formula, case, method, remark, result
β-Si3N4(0001) with 6.0 NH2 and 6.0 NH per nm², "reaction N-H* + Sn(NMe2)4 → N-Sn(NMe2)3* + HNMe2 (first ligand exchange), 1.50 nm² cell", r2SCAN+rVV10, not checked against measurements, "E_ads before reaction (negative = bound) -0.91 eV; E(separated products) − E(separated reactants) -0.63 eV; ΔE_rxn from the separated reactants to the separated products, at the most favourable site found -0.69 eV; reaction energy to the adsorbed product state, referenced to the separated reactants, before desorption -0.36 eV"
otherwise H-covered Si0.5Ge0.5(001)-2×1, "reaction Si2H6(g) → SiH3* + SiH3* (dissociative adsorption) at the two atoms of one dimer (bare Si and bare Si), 2.46 nm² cell", ωB97M-V//r2SCAN+rVV10, not checked against measurements; one random arrangement of the alloy, E_ads before reaction (negative = bound) -0.58 eV; E(product) − E(separated reactants) -2.77 eV
non-crystalline SiO2 with 4.1 surface OH per nm², "reaction O-H* + SiH3(NEt2) → O-SiH3* + HNEt2 (first ligand exchange), 1.45 nm² cell", RPBE//r2SCAN+rVV10, not checked against measurements; one patch of a glass that a learned potential made, "E_ads before reaction (negative = bound) 0.01 eV; E(separated products) − E(separated reactants) -0.67 eV; ΔE_rxn from the separated reactants to the separated products, at the most favourable site found -0.65 eV; reaction energy to the adsorbed product state, referenced to the separated reactants, before desorption -0.07 eV; E_des of the gaseous product -0.59 eV"
dimerized Si(100)-(2×1) with one terminal Si-F bond per dimer atom, "etch step (*Si)CF3 + HF(g) → *SiF + CHF3(g) (HF breaking the last C-Si back bond; once the site has reacted with 2 F2; C in place of the reacting Si atom), 1.18 nm² cell", rev-vdW-DF2//r2SCAN+rVV10, not checked against measurements, adsorption energy E_ads before reaction (negative = exothermic) -0.29 eV
"Pt (111) surface, no adsorbates", "etch step CH3Cl(g) → CH3 (on 1 Pt) + Cl (on 3 Pt) (CH3Cl breaking its C-Cl bond), 1.07 nm² cell", RPBE//r2SCAN+rVV10, not checked against measurements; its electronic state is in doubt, E_ads before reaction (negative = bound) 0.21 eV; energy of the product relative to the separated reactants -0.20 eV
"fluorinated α-Al2O3(0001), with 15.3 F per nm²", "ligand transfer F* + HCOOH → HCOO* + HF, which hands HCOO to a top Al atom (originally bonded to 3 O and 3 F), 1.37 nm² cell", ωB97M-V//r2SCAN+rVV10, not checked against measurements, E_ads before reaction (negative = bound) -0.27 eV
clean MgO(100), "ligand transfer O* + CCl4 → O-CCl3* + Cl*, which hands Cl to a top Mg atom (originally bonded to 5 O), 1.41 nm² cell", rev-vdW-DF2//r2SCAN+rVV10, not checked against measurements, E_ads before reaction (negative = bound) -0.40 eV
Ge(111) surface covered with adsorbed chlorine, "reaction SiH2(g) + Cl* → SiH2Cl* (insertion in a surface bond) at a surface Ge atom, 1.25 nm² cell", HSE06-D3(BJ)//r2SCAN+rVV10, not checked against measurements; a structure isn't fully relaxed, E_ads before reaction (negative = bound) -0.45 eV
hydroxylated m-ZrO2(-111) with 4.5 bridging OH groups per nm², "reaction OH* + EtSH → SEt* + H2O (surface group's replacement), 1.33 nm² cell", r2SCAN+rVV10, not checked against measurements, E_ads before reaction (negative = bound) -0.93 eV
"AlN(10-10) fully covered by NH2 on the top Al sites and H on the top N sites, one per site", "reaction N-AlMe(OiPr)* + H → N-Al(OiPr)* + CH4 (ligand's removal by a hydrogen atom; following N-H* + AlMe2(OiPr) → N-AlMe(OiPr)* + CH4; the grafted Al is bonded to one N and one NH2 of the surface), 0.93 nm² cell", r2SCAN+rVV10, not checked against measurements, "E_ads before reaction (negative = bound) -0.26 eV; E(separated products) − E(separated reactants) -1.25 eV; reaction energy to the adsorbed product state, referenced to the separated reactants, before desorption -1.44 eV; E_des of the gaseous product 0.19 eV"
5-coordinate surface site on α-AlF3(01-12), "ligand transfer F* + SiCl4 → Cl* + SiFCl3, which hands Cl to a top Al atom (originally bonded to 5 F), 1.92 nm² cell", r2SCAN+rVV10, not checked against measurements, "E_ads before reaction (negative = bound) -0.69 eV; reaction energy to the adsorbed products, referenced to the separated reactants, excluding desorption -0.62 eV"